Calculated properties

[LAK on r2SCAN geometries] amorphous gallium-zinc oxide (1:1 Ga:Zn), O atom (bonded to 3 Ga and 1 Zn; 3.53 Å from the defect) at interstitial H (charge -1; as a hydroxyl; nearest metals Zn at 2.4 Å, Zn at 2.4 Å, Zn at 2.5 Å, Zn at 2.6 Å and Ga at 2.7 Å) (remark: such values missed their lab check; a learned potential made the glass; metals trap two of the electrons; includes a lasting rearrangement of the glass): NQCC C_Q for ¹⁷O = 2.24 MHz
[rev-vdW-DF2 + harmonic transition-state theory] inward diffusion of H at the Al-terminated (110) surface of the γ phase of TiAl, indices of the four-atom cell, the most weakly bound atom of an adsorbed layer of 10.2 H atoms/nm² (7 per cell), with the others left on the surface, from its most stable site up to 2.15 Å deep to that 2.15 to 5 Å deep, no tunneling (remark: not checked against measurements): base-10 logarithm of the rate constant in s⁻¹ at 200 °C = 7.3, base-10 logarithm of the rate constant in s⁻¹ at 300 °C = 8.3, base-10 logarithm of the rate constant in s⁻¹ at 400 °C = 9.0
[DFT (PBEsol)] Co (space group Fm3̄m), Cl adatom on the (111) surface, unreconstructed vicinal (332) surface, close-packed B-type steps (triangular microfacet), terrace width 11.3 Å, one Cl atom per 7.3 Å of step length (remark: the same calculation in r2SCAN+rVV10 missed its lab check): terrace-to-step segregation energy (lowest-energy site on each, positive for enrichment at steps) = 0.28 eV, shift in step-edge energy per unit length for terrace-to-step transfer of chlorine = -38 meV/Å, log10 of the step-to-terrace site occupancy ratio (most stable site of each, dilute Boltzmann estimate at 25 °C) = 4.7, log10 of the step-to-terrace site occupancy ratio (most stable site of each, dilute Boltzmann estimate at 200 °C) = 2.9, log10 of the step-to-terrace site occupancy ratio (most stable site of each, dilute Boltzmann estimate at 400 °C) = 2.1
[rev-vdW-DF2 on r2SCAN+rVV10 geometries] borophosphosilicate glass (BPSG) with 3 B and 2 P atoms per 14 Si atoms (Si₂₈B₆P₄O₇₅ cell), reaction B-O + H2S → B-SH + H-O of one molecule with one B-O bond, B–O scission at a site chosen as representative, 1.36 Å bond, target B bound to 3 O, leaving-group O shared by 1 B and 1 Si with a bridging angle of 137° (remark: the same calculation in r2SCAN+rVV10 missed its lab check on reaction energies; the glass is a bond-switching model; the attacked bond doesn't fully break): E(product) − E(empty glass) − E(free molecule) = 1.05 eV
[LAK on r2SCAN geometries] amorphous In-Ga-Zn oxide (In:Ga:Zn = 2:3:1), O atom (bonded to 2 In and 1 Ga; 3.77 Å from the defect) at an O vacancy holding two H (charge +2; as one H on metal and a hydroxyl; the missing O was bonded to 2 In and 2 Ga; nearest metals Ga at 1.9 Å, Ga at 2.4 Å, In at 2.5 Å, In at 3.0 Å and In at 3.4 Å) (remark: such values missed their lab check; a learned potential made the glass): NQCC C_Q for ¹⁷O = 5.75 MHz
[PBEsol on rescaled r2SCAN geometries] TaSi2 (space group P6222), free-standing 1.31 nm thick (0001) film, 6 atomic layers (remark: not checked against measurements): energy per atom relative to the bulk crystal at 0 K = 0.356 eV/atom, effective surface energy γ_eff at 0 K (excess energy per nominal area) = 2.61 J m⁻²
[PBEsol on HSE06 geometries] InGaZnO₄ (space group P2/m), Sn-on-Ga substitution adjacent to a Zn-on-Ga antisite defect, Ga and Zn ordered in rows, charge +1, spin 1/2, about C1 symmetry, nucleus: O with 2 Ga at 1.90 to 2.15 Å and 2 Zn at 1.97 to 2.02 Å, 2.65 Å from the atom with the most spin: isotropic hyperfine interaction with the oxygen-17 nucleus = -2.63 MHz, uniaxial hyperfine constant b of the oxygen-17 nucleus (A∥ = a + 2b) = -6.96 MHz, ¹⁷O quadrupolar coupling constant C_Q = -2.35 MHz, net unpaired spin inside the atomic Voronoi polyhedron = 0.041 electrons
[a collision-limit estimate on PBE0-D3(BJ)] gas-phase reaction Re(CF3)(CO)5 → Re(CF3)(CO)4 + CO (remark: not checked against measurements): log10 of the upper limit to the high-pressure-limit rate constant (s⁻¹) at 200 °C = -1.5, log10 of the upper limit to the high-pressure-limit rate constant (s⁻¹) at 300 °C = 1.9, log10 of the upper limit to the high-pressure-limit rate constant (s⁻¹) at 400 °C = 4.3
[r2SCAN+rVV10] polar orthorhombic (Pca21) Hf₀.₅Zr₀.₅O₂ with Al on 6.25% of the cation sites and P on 6.25% of the cation sites, fully relaxed, one Hf₁₄Zr₁₄Al₂P₂O₆₄ special quasirandom structure (SQS), single-domain, x_1 along the long axis and x_3 along P, with P referenced to fluorite (remark: not checked against measurements): e31 = -1.60 C m⁻², e32 = -1.48 C m⁻², e15 = -0.21 C m⁻², e24 = 0.68 C m⁻²
[r2SCAN on r2SCAN+rVV10 geometries] Si₀.₅Ge₀.₅(100) with Si–OH and Ge–H on every dimer, alternating sides along the dimer row, surface Si atom (bonded to 3 Ge, and to F of the adsorbate; 2.7 Å below the adsorbate-free surface's top heavy atom) beside reacted ClF3 (split into Cl (on Si) and 3 × F (on Si)), surface coverage 0.82 nm⁻² (remark: one random arrangement of the alloy; other products may be lower): Bader effective charge of silicon in the ground state = 1.17 e, Bader charge of Si with the core hole (hole charge included) = 0.43 e
[DFT (PBEsol)] isolated Si adatom on V(110): d_min(adatom–V) at the lowest-energy adsorption site = 2.34 Å, adatom z coordinate at its ground-state site, with the clean surface's topmost atom at z = 0 = 1.57 Å, Bader charge q in the most favorable site = -0.69 e, absolute Hirshfeld spin moment of the adatom at its most stable site = 0.00 μ_B
[RPBE//rev-vdW-DF2] surface reaction CH₃CH₂I_ads → CH₂CH₂I_ads + H_ads on Mo(110) with 5.3 × 10¹⁴ cm⁻² of preadsorbed I, surface cell area 1.12 nm² (remark: not checked against measurements; the layer rearranges into a higher form than its reference, and a lower one may exist): ΔE_rxn (species adsorbed separately) = 0.64 eV